* CuPt2Ir (Cmmm, #65): r2SCAN absorption of a small sphere in water (400 to 700 nm) 12 μm²/μm³, absorption of a small sphere in water (700 to 1350 nm) 2.2 μm²/μm³
* Fe2Cs2Br7 (Cm, #8): HSE06 sizes of the largest moments within atomic spheres (Fe) 3.91 μB, sizes of the largest moments within atomic spheres (Br) 0.14 μB